Calculated properties

| formula | space group | functional | remark | E_mix (ref. GaN and GaP, both Fm-3m) [meV/atom] |
|---|---|---|---|---|
| Ga8P5N3 | I4/mmm | PBE | doubtful: the cell and its end members may not have kept one structure | 273.6 |
| Ga8P7N | Fm-3m | LDA | doubtful: it includes the strain energy of another functional's geometry | 93.77 |